DFT results

Na3Sn2ClF6 in R-3c by DFT (r2SCAN) -> high-frequency relative permittivity 2.86, ionic part of the relative permittivity 8.06, refractive index 1.69, n_max − n_min 0.186, normal-incidence reflectivity from ε_∞ 0.066, electronic polarizability 18.6 Å³ per formula unit
HgAs2 in P-3m1, p-type carriers by HSE06 + spin-orbit coupling -> peak τ-scaled power factor σS²/τ at room temperature 10 ×10¹⁰ W/(m K² s), peak τ-scaled power factor σS²/τ at 600 K 24 ×10¹⁰ W/(m K² s), peak τ-scaled power factor σS²/τ at 900 K 37 ×10¹⁰ W/(m K² s)
In3HfF7 in Cm, p-type carriers by HSE06 + spin-orbit coupling -> peak τ-scaled power factor σS²/τ at room temperature 18 ×10¹⁰ W/(m K² s), peak τ-scaled power factor σS²/τ at 600 K 30 ×10¹⁰ W/(m K² s), peak τ-scaled power factor σS²/τ at 900 K 38 ×10¹⁰ W/(m K² s)
Ba5Dy8Zn4O21 in I4/m by DFT (r2SCAN) -> average on-site IFC (Ba) 101 N/m, average on-site IFC (Dy) 252 N/m, average on-site IFC (Zn) 172 N/m, average on-site IFC (O) 145 N/m
BiTiRuO6 in P312 by r2SCAN and HSE06 -> high-frequency relative permittivity 7.10, ionic part of the relative permittivity 48.3, refractive index 2.67, n_max − n_min 0.145, normal-incidence reflectivity from ε_∞ 0.206, electronic polarizability 18.2 Å³ per formula unit
AgScSi2O6 in C2/c, at a temperature of 300 K by DFT (r2SCAN) -> phonon frequency below which 50% of the heat is carried for a grain size of 100 nm 147 1/cm, phonon frequency below which 90% of the heat is carried for a grain size of 100 nm 487 1/cm
BiSbS3 in Pnma, conduction electrons by HSE06 + spin-orbit coupling -> thermoelectric power at 600 K and a carrier density of 1e+18 cm⁻³ -559 uV/K, thermoelectric power at 600 K and a carrier density of 1e+19 cm⁻³ -362 uV/K, thermoelectric power at 600 K and a carrier density of 1e+20 cm⁻³ -174 uV/K, thermoelectric power at 600 K and a carrier density of 1e+21 cm⁻³ -26 uV/K
Ca3ZnON2 in P4/mmm by DFT (r2SCAN) -> formation enthalpy -1.53 eV per atom
RuSi in C2/m by DFT (r2SCAN) -> Ru a-axis RMS displacement at 298 K 0.060 Å, rms displacement of Ru along the b axis at 298 K 0.053 Å, √⟨u_c²⟩ of Ru at 298 K 0.059 Å, Si a-axis RMS displacement at 298 K 0.062 Å, rms displacement of Si along the b axis at 298 K 0.070 Å, √⟨u_c²⟩ of Si at 298 K 0.066 Å
Cs2ThCl6 in P-3m1 by r2SCAN+rVV10 -> high-frequency edge of the phonon DOS 306 1/cm, arithmetic mean of the phonon frequencies 117 1/cm, Debye temperature from the mean lattice vibrational frequency 225 K, largest gap in the vibrational density of states (VDOS) 110 1/cm, vibrational zero-point energy 21.8 meV/atom, specific heat at constant volume at 298 K 0.304 J g⁻¹ K⁻¹
Bi2MgTiO6 in P1 by DFT (r2SCAN) (remark: signs depend on the cell's orientation) -> second-order non-linear optical coefficient d11 7.56 pm/V, second-order non-linear optical coefficient d22 7.17 pm/V, second-order non-linear optical coefficient d32 -3.38 pm/V, second-order non-linear optical coefficient d31 -3.33 pm/V, second-order non-linear optical coefficient d12 3.17 pm/V, second-order non-linear optical coefficient d33 -2.36 pm/V
YAsSe in Pnma, p-type carriers by HSE06 + spin-orbit coupling -> max. power factor/τ (Seebeck magnitude ≥ 100 μV/K, T = 300 K) 9.7 ×10¹⁰ W/(m K² s)
Pt3In2 in P63/mmc, at a temperature of 300 K by DFT (r2SCAN) -> upper cut-off frequency enclosing 50% of the integrated spectral thermal conductivity κ(ω) 37 1/cm, upper cut-off frequency enclosing 90% of the integrated spectral thermal conductivity κ(ω) 103 1/cm
AgO in P21/c, electrons by HSE06 + spin-orbit coupling -> peak τ-scaled power factor σS²/τ at room temperature 18 ×10¹⁰ W/(m K² s), peak τ-scaled power factor σS²/τ at 600 K 41 ×10¹⁰ W/(m K² s), peak τ-scaled power factor σS²/τ at 900 K 65 ×10¹⁰ W/(m K² s)
half-Heusler HfIrSb in F-43m by DFT (r2SCAN) -> dimensionless Fröhlich coupling strength for electrons 0.220, electron polaron binding energy 5.5 meV, polaron effective mass m*_p (electron) 0.23 m_e, hole Fröhlich parameter α_h 0.359, hole-polaron binding energy E_b 9.1 meV, hole effective mass including the polaron correction 0.56 m_e
Cu3V2O8 in P21/c by PBEsol+U -> static dielectric constant 11.2
AgMnF6 in P-1, at a temperature of 300 K by r2SCAN+U -> third-order force as a percentage of the second-order force for classical thermal displacements 18, four-phonon scattering as a percentage of all scattering of heat-carrying phonons 22, percentage contribution of tunneling to thermal conductivity 10
SrLa3Mn3CrO12 in R3 by r2SCAN+U -> high-frequency edge of the phonon DOS 728 1/cm, arithmetic mean of the phonon frequencies 317 1/cm, Debye temperature from the mean lattice vibrational frequency 608 K, largest gap in the vibrational density of states (VDOS) 22 1/cm, vibrational zero-point energy 58.9 meV/atom, specific heat at constant volume at 298 K 0.440 J g⁻¹ K⁻¹
Mg4CdTe5 in P3m1 by r2SCAN+rVV10 -> spontaneous polarization 43.6 μC cm⁻², upper bound on the polarization switching barrier 98.0 meV/atom, upper bound to the double-well depth of the polar distortion 98.0 meV/atom, upper bound on the ideal switching field 26.4 MV/cm, nonpolar reference energy per atom above the polar state 98.0 meV/atom
BaSnS3 in Pnma by r2SCAN+rVV10 -> single-axis rms displacement u_rms (Ba, 298 K) 0.098 Å, single-axis rms displacement u_rms (Sn, 298 K) 0.091 Å, single-axis rms displacement u_rms (S, 298 K) 0.094 Å
GeSi2S6 in C2/c by DFT (r2SCAN) -> high-frequency edge of the phonon DOS 586 1/cm, ω_LO,max at Γ 585 1/cm, arithmetic mean of the phonon frequencies 276 1/cm, Debye temperature from the mean lattice vibrational frequency 529 K, largest gap in the vibrational density of states (VDOS) 67 1/cm, vibrational zero-point energy 51.3 meV/atom
Ag2CdSiTe2Se2 in Fmm2 by HSE06 + spin-orbit coupling -> thermoelectric power of the undoped crystal at 600 K with density-of-states scattering -755 uV/K, thermoelectric power of the undoped crystal at 900 K with density-of-states scattering -494 uV/K
Ga4SnO8 in C2/m by DFT (r2SCAN) -> single-axis rms displacement u_rms (Ga, 0 K) 0.036 Å, single-axis rms displacement u_rms (Sn, 0 K) 0.030 Å, single-axis rms displacement u_rms (O, 0 K) 0.053 Å
Ba2GeTe2S2 in P21/m, p-type carriers by HSE06 + spin-orbit coupling -> thermoelectric power at room temperature and a carrier density of 1e+18 cm⁻³ 423 uV/K, thermoelectric power at room temperature and a carrier density of 1e+19 cm⁻³ 232 uV/K, thermoelectric power at room temperature and a carrier density of 1e+20 cm⁻³ 85 uV/K, thermoelectric power at room temperature and a carrier density of 1e+21 cm⁻³ 17 uV/K